cubic HfN (hafnium nitride) in Fm-3m, Rh dissolved, rich limits from the elemental reference phases or the onset of spontaneous vacancy formation, neglecting secondary compound phases by DFT (r2SCAN) (remark: this method missed its lab check) -> Hf-rich equilibrium activation enthalpy of diffusion via V_Hf, with its most stable site as the zero of energy 3.98 eV, Q (V_N mechanism, equilibrium, Hf-rich, from the most stable site) 3.25 eV, Q (V_Hf mechanism, equilibrium, N-rich, from the most stable site) 2.88 eV, N-rich equilibrium activation enthalpy of diffusion via V_N, with its most stable site as the zero of energy 5.70 eV